Crystal; Space group; Theory; V/N [A^3/atom]
WNbC2 (tungsten niobium carbide); R3m; GGA-PBEsol; 10.7
TlAuI2 (thallium gold iodide); C2/m; r²SCAN; 42.2
intermetallic SrRh3Sn2; P6mm; SOGGA; 19.8
intermetallic PdNiIn2; Fm-3m; r²SCAN; 16.4
InAl3As4 (indium aluminum arsenide); Pm; GGA-PBEsol; 24.1
intermetallic Pt2Rh; I4/mmm; SCAN+rVV10; 14.3
Mg3ZnO4 (magnesium zinc oxide); Pm-3m; PET-MAD-S 1.6 (machine-learned potential); 9.4
Li2PdH6 (lithium palladium hydride); Fm-3m; r²SCAN; 8.2